Within DD-PBE0 on HSE06 geometries, Zr-site Tc in monoclinic zirconium dioxide (charge +1, spin 1, about C1 symmetry, nucleus: O with 1 Tc at 2.05 Å and 3 Zr at 2.18 to 2.31 Å, 2.05 Å from the atom with the most spin) is found to have a ¹⁷O Fermi contact term of -1.51 MHz, an anisotropic ¹⁷O hyperfine coupling constant b (A∥ = a + 2b) of -3.37 MHz, an eQV_zz/h at the ¹⁷O nucleus of -4.16 MHz and a spin-up minus spin-down electron count in the atom's Voronoi cell of 0.043 electrons. Within HSE, the complex formed by Si-site Sn and O-site S in quartz (silicon dioxide) (P3221) (charge +1, spin 1/2, about C1 symmetry, nucleus: O with 2 Si at 1.61 to 1.62 Å, 2.99 Å from the atom with the most spin) is found to have a ¹⁷O Fermi contact term of -5.68 MHz, an anisotropic ¹⁷O hyperfine coupling constant b (A∥ = a + 2b) of -2.64 MHz, an eQV_zz/h at the ¹⁷O nucleus of -5.41 MHz, a η of 0.21, a spin-up minus spin-down electron count in the atom's Voronoi cell of 0.015 electrons and an integrated s spin density inside the atomic PAW sphere of 0.001 electrons. Within PBEsol on HSE06 geometries, Al on Zr's site next to N on O's site in HfZrO4 (Pc) (polar orthorhombic phase, Hf and Zr in alternate (001) planes, charge +1, spin 1/2, on the O site with 1 Hf and 2 Zr at a mean 2.11 Å, about C1 symmetry, nucleus: O with 2 Hf at 2.03 to 2.13 Å and 1 Zr at 2.11 Å, 2.61 Å from the atom with the most spin) is found to have a ¹⁷O Fermi contact term of -7.17 MHz, an anisotropic ¹⁷O hyperfine coupling constant b (A∥ = a + 2b) of -6.09 MHz, an eQV_zz/h at the ¹⁷O nucleus of 1.34 MHz and a spin-up minus spin-down electron count in the atom's Voronoi cell of 0.038 electrons. Within r2SCAN on HSE06 geometries, the complex formed by In-site Mo and In-site Mg in bixbyite indium(III) oxide (Ia-3) (charge +1, spin 1/2, on the In site with 6 O at a mean 2.18 Å and the In site with 6 O at a mean 2.19 Å, about C1 symmetry, nucleus: O with 1 Mo at 1.97 Å and 3 In at 2.27 to 2.36 Å, 1.97 Å from the atom with the most spin) (remark: in a test radical the isotropic part was over 25% off the all-electron value) is found to have a ¹⁷O Fermi contact term of -7.61 MHz and an anisotropic ¹⁷O hyperfine coupling constant b (A∥ = a + 2b) of -6.41 MHz. The complex formed by a vacancy on the O sublattice and Hf-site Ca in monoclinic hafnia (P21/c) (charge +1, spin 1/2, on the O site with 3 Hf at a mean 2.08 Å, about C1 symmetry, nucleus: O with 3 Hf at 2.02 to 2.15 Å, 2.93 Å from the atom with the most spin) was studied in r2SCAN on HSE06 geometries (remark: this charge is never the stable one; in a test radical the isotropic part was over 25% off the all-electron value), where its ¹⁷O Fermi contact term equals -5.03 MHz and its anisotropic ¹⁷O hyperfine coupling constant b (A∥ = a + 2b) equals -5.52 MHz. The complex formed by O-site F and O-site F in θ-aluminum oxide (C2/m) (charge -1, spin 1/2, on the O site with 3 Al at a mean 1.83 Å and the O site with 3 Al at a mean 1.79 Å, about C1 symmetry, nucleus: O with 4 Al at 1.79 to 2.04 Å, 3.08 Å from the atom with the most spin) was studied in r2SCAN on HSE06 geometries (remark: in a test radical the isotropic part was over 25% off the all-electron value), where its ¹⁷O Fermi contact term equals -58.5 MHz and its anisotropic ¹⁷O hyperfine coupling constant b (A∥ = a + 2b) equals -5.54 MHz. The complex formed by a H interstitial and Ti-site Mg in antiferrodistortive STO (charge 0, spin 1/2, about C1 symmetry, nucleus: O with 2 Ti at 1.92 to 2.05 Å and 2 Sr at 2.66 to 2.69 Å, 2.55 Å from the atom with the most spin) was studied in PBEsol on HSE06 geometries (remark: this charge is never the stable one; some of the distortion may be the host's own), where its ¹⁷O Fermi contact term equals -10.9 MHz, its anisotropic ¹⁷O hyperfine coupling constant b (A∥ = a + 2b) equals -23.1 MHz, its eQV_zz/h at the ¹⁷O nucleus equals -2.17 MHz and its spin-up minus spin-down electron count in the atom's Voronoi cell equals 0.150 electrons. Ni on Y's site in cubic Y2O3 (Ia-3) (charge -1, spin 1, on the Y site with 6 O at a mean 2.28 Å, about S6 symmetry, nucleus: O with 3 Y at 2.22 to 2.29 Å and 1 Ni at 2.24 Å, 2.24 Å from the atom with the most spin, mean of 6 alike) was studied in r2SCAN on HSE06 geometries (remark: in a test radical the isotropic part was over 25% off the all-electron value), where its ¹⁷O Fermi contact term equals -15.3 MHz and its anisotropic ¹⁷O hyperfine coupling constant b (A∥ = a + 2b) equals -4.33 MHz. Within r2SCAN on HSE06 geometries, Si on Hf's site next to a vacancy of O in HfSiO4 (I41/amd) (charge -1, spin 1/2, about C1 symmetry, nucleus: O with 2 Si at 1.67 to 1.76 Å and 1 Hf at 2.23 Å, 1.76 Å from the atom with the most spin) (remark: in a test radical the isotropic part was over 25% off the all-electron value) is found to have a ¹⁷O Fermi contact term of -13.6 MHz and an anisotropic ¹⁷O hyperfine coupling constant b (A∥ = a + 2b) of -4.76 MHz. La-site Cu in hexagonal lanthana (charge -1, spin 1/2, about Cs symmetry, nucleus: O with 1 Cu at 1.93 Å and 3 La at 2.37 to 2.49 Å, 1.93 Å from the atom with the most spin, mean of 2 alike) was studied in PBEsol on HSE06 geometries, where its ¹⁷O Fermi contact term equals -26.8 MHz, its anisotropic ¹⁷O hyperfine coupling constant b (A∥ = a + 2b) equals -14.2 MHz, its eQV_zz/h at the ¹⁷O nucleus equals -3.65 MHz and its spin-up minus spin-down electron count in the atom's Voronoi cell equals 0.090 electrons. The complex formed by Si-site P and N-site C in sinoite (disilicon dinitride oxide) (charge +1, spin 1/2, about C1 symmetry, nucleus: O with 2 Si at 1.62 to 1.63 Å, 2.82 Å from the atom with the most spin) was studied in r2SCAN on HSE06 geometries (remark: in a test radical the isotropic part was over 25% off the all-electron value), where its ¹⁷O Fermi contact term equals -6.03 MHz and its anisotropic ¹⁷O hyperfine coupling constant b (A∥ = a + 2b) equals -4.11 MHz. Ru on Ti's site in rutile TiO2 (P42/mnm) (charge 0, spin 1, about D2h symmetry, nucleus: O with 3 Ti at 1.91 to 1.99 Å, 5.39 Å from the atom with the most spin, mean of 4 alike) was studied in HSE, where its ¹⁷O Fermi contact term equals -0.23 MHz, its anisotropic ¹⁷O hyperfine coupling constant b (A∥ = a + 2b) equals -0.23 MHz, its spin-up minus spin-down electron count in the atom's Voronoi cell equals 0.003 electrons and its p contribution to the site's PAW-sphere spin magnetisation equals 0.002 electrons. Fe on Ga's site next to Mg on Ga's site in beta-Ga2O3 (C2/m) (charge -1, spin 5/2, on the Ga site with 6 O at a mean 2.00 Å and the Ga site with 6 O at a mean 2.00 Å, about C1 symmetry, nucleus: O with 1 Ga at 1.81 Å, 1 Fe at 1.89 Å and 1 Mg at 2.04 Å, 1.89 Å from the atom with the most spin) was studied in HSE, where its ¹⁷O Fermi contact term equals -14.4 MHz, its anisotropic ¹⁷O hyperfine coupling constant b (A∥ = a + 2b) equals -2.30 MHz, its eQV_zz/h at the ¹⁷O nucleus equals -3.99 MHz, its η equals 0.48, its spin-up minus spin-down electron count in the atom's Voronoi cell equals 0.184 electrons and its integrated s spin density inside the atomic PAW sphere equals 0.009 electrons. The complex formed by a vacancy on the O sublattice and O-site F in tetragonal germania (charge 0, spin 1/2, about C2v symmetry, nucleus: O with 3 Ge at 1.87 to 1.98 Å, 1.98 Å from the atom with the most spin, mean of 2 alike) was studied in HSE, where its ¹⁷O Fermi contact term equals -16.7 MHz, its anisotropic ¹⁷O hyperfine coupling constant b (A∥ = a + 2b) equals -1.89 MHz, its eQV_zz/h at the ¹⁷O nucleus equals 8.21 MHz, its η equals 0.16, its spin-up minus spin-down electron count in the atom's Voronoi cell equals 0.011 electrons and its integrated s spin density inside the atomic PAW sphere equals 0.002 electrons. The complex formed by Sn-site In and Sn-site In in rutile stannic oxide (P42/mnm) (charge -1, spin 1/2, about Cs symmetry, nucleus: O with 1 Sn at 2.12 Å and 2 In at 2.21 to 2.25 Å, with the most spin) was studied in HSE, where its ¹⁷O Fermi contact term equals -50.0 MHz, its anisotropic ¹⁷O hyperfine coupling constant b (A∥ = a + 2b) equals -133 MHz, its eQV_zz/h at the ¹⁷O nucleus equals -14.1 MHz, its η equals 0.20, its spin-up minus spin-down electron count in the atom's Voronoi cell equals 0.912 electrons and its integrated s spin density inside the atomic PAW sphere equals 0.013 electrons.